Calculated properties

HSE06 on r²SCAN geometries gives a Zn atom (bonded to 4 O; 3.79 Å from the defect) at an O vacancy (charge 0; the missing O was bonded to 1 Ga and 2 Zn; nearest metals Ga at 1.5 Å, Zn at 1.5 Å, Zn at 1.8 Å, Ga at 3.1 Å and Zn at 3.2 Å) in amorphous Ga-Zn oxide (Ga:Zn = 1:5) (remark: such values missed their lab check; a learned potential made the glass) a ⁶⁷Zn quadrupolar coupling constant C_Q of 22.8 MHz.
r2SCAN meta-GGA gives a Zn atom (bonded to 3 O and 1 H; to 4 O without the defect; 1.72 Å from the defect) at interstitial H (charge -1; as H on metal; nearest metals Ga at 1.7 Å, Zn at 1.7 Å, Zn at 2.7 Å, Ga at 3.3 Å and Ga at 3.3 Å) in amorphous InGaZnO$_4$ (remark: such values missed their lab check; a learned potential made the glass; usually not the lowest form at this charge; includes a lasting rearrangement of the glass; the sign means little, as η is near 1) a ⁶⁷Zn quadrupolar coupling constant C_Q of 17.4 MHz and a η (EFG) of 0.96.
HSE06 on r²SCAN geometries gives a Zn atom (bonded to 4 O at 1.90 to 2.06 Å) (the 3rd highest in coupling of 3 such) in amorphous InZnO_x (In/Zn = 1/1) (pristine, quenched model 6) (remark: such values missed their lab check; a learned potential made the glass) a ⁶⁷Zn quadrupolar coupling constant C_Q of 24.1 MHz.
r2SCAN meta-GGA gives a Zn atom (bonded to 5 O at 1.88 to 2.29 Å) in amorphous InZnO_x (In/Zn = 2/1) (pristine, quenched model 8) (remark: such values missed their lab check; a learned potential made the glass) a ⁶⁷Zn quadrupolar coupling constant C_Q of -20.2 MHz and a η (EFG) of 0.50.
LAK on r²SCAN geometries predicts that a Zn atom (bonded to 4 O; 3.70 Å from the defect) at an O vacancy with one H 3.9 Å away (charge -1; as H on metal; the missing O was bonded to 1 In and 3 Zn; the metals nearest to the vacant site are In at 1.7 Å, Zn at 1.8 Å, In at 2.4 Å, In at 2.5 Å and Zn at 3.2 Å) in amorphous InZnO_x (In/Zn = 1/2) (remark: such values missed their lab check; a learned potential made the glass; it may ionize in a larger cell; metals trap two of the electrons, and in HSE06 such forms are almost never as stable as charge +1; includes a lasting rearrangement of the glass; the sign means little, as η is near 1) has a ⁶⁷Zn quadrupolar coupling constant C_Q of -17.0 MHz.
r2SCAN meta-GGA predicts that a Zn atom (bonded to 4 O; 3.84 Å from the defect) (the higher in coupling of 2 such) at an O vacancy (charge 0; the missing O was bonded to 4 Zn; nearest metals Zn at 1.5 Å, Zn at 1.6 Å, Zn at 1.9 Å, Zn at 2.2 Å and Zn at 3.1 Å) in amorphous GaZnO_x (Ga/Zn = 1/2) (remark: such values missed their lab check; a learned potential made the glass) has a ⁶⁷Zn quadrupolar coupling constant C_Q of 28.9 MHz and a η (EFG) of 0.81.
r2SCAN meta-GGA gives a Zn atom (bonded to 4 O; 2.50 Å from the defect) at interstitial H (charge +1; as a hydroxyl; nearest metals In at 2.5 Å, Zn at 2.5 Å, Zn at 2.6 Å, Zn at 2.8 Å and Zn at 2.8 Å) in amorphous InZnO_x (In/Zn = 1/5) (remark: such values missed their lab check; a learned potential made the glass; includes a lasting rearrangement of the glass; the sign means little, as η is near 1) a ⁶⁷Zn quadrupolar coupling constant C_Q of -24.5 MHz and a η (EFG) of 0.97.
LAK on r²SCAN geometries gives a Zn atom (bonded to 5 O; to 4 O without the defect; 2.65 Å from the defect) at interstitial H (charge -1; as a hydroxyl; nearest metals Zn at 2.6 Å, Zn at 2.7 Å, In at 2.7 Å, Ga at 3.0 Å and Zn at 3.2 Å) in amorphous In-Ga-Zn oxide (In:Ga:Zn = 2:1:2) (remark: such values missed their lab check; a learned potential made the glass; it may ionize in a larger cell; metals trap two of the electrons, and in HSE06 such forms are almost never as stable as charge +1; includes a lasting rearrangement of the glass) a ⁶⁷Zn quadrupolar coupling constant C_Q of -20.2 MHz.
LAK on r²SCAN geometries predicts that a Zn atom (bonded to 4 O; 3.13 Å from the defect) at an O vacancy holding one H (charge -1; as H on metal; the missing O was bonded to 1 Ga and 2 Zn; nearest metals Ga at 1.6 Å, Zn at 1.7 Å, Zn at 2.3 Å, Zn at 3.1 Å and Zn at 3.2 Å) in amorphous In-Ga-Zn-O (In:Ga:Zn = 1:1:4) (remark: such values missed their lab check; a learned potential made the glass; metals trap two of the electrons, and in HSE06 such forms are almost never as stable as charge +1) has a ⁶⁷Zn quadrupolar coupling constant C_Q of 45.3 MHz.
r2SCAN meta-GGA gives a Zn atom (bonded to 4 O at 1.87 to 1.99 Å) in amorphous GaZnO_x (Ga/Zn = 2/1) (pristine, quenched model 8) (remark: such values missed their lab check; a learned potential made the glass; the sign means little, as η is near 1) a ⁶⁷Zn quadrupolar coupling constant C_Q of 20.2 MHz and a η (EFG) of 0.95.
LAK on r²SCAN geometries gives a Zn atom (bonded to 4 O; 3.48 Å from the defect) at an O vacancy holding one H (charge +1; as H on metal; the missing O was bonded to 1 In, 1 Ga and 2 Zn; nearest metals Zn at 1.8 Å, Zn at 1.9 Å, In at 2.2 Å, Ga at 2.3 Å and Zn at 3.4 Å) in amorphous In-Ga-Zn-O (In:Ga:Zn = 2:1:3) (remark: such values missed their lab check; a learned potential made the glass) a ⁶⁷Zn quadrupolar coupling constant C_Q of 17.0 MHz.
HSE06 on r²SCAN geometries gives a Zn atom (bonded to 4 O at 1.91 to 1.98 Å) in amorphous GaZnO_x (Ga/Zn = 1/1) (pristine, quenched model 8) (remark: such values missed their lab check; a learned potential made the glass) a ⁶⁷Zn quadrupolar coupling constant C_Q of 12.1 MHz.